DFT results

Within DFT-r2SCAN, a Ta-for-Sc substitution in C15 ScNi2 (1-in-8 replacement) is found to have a near-Fermi-level density of states (DOS, window half-width ≈ 0.4 eV) of 0.802 states/eV per atom.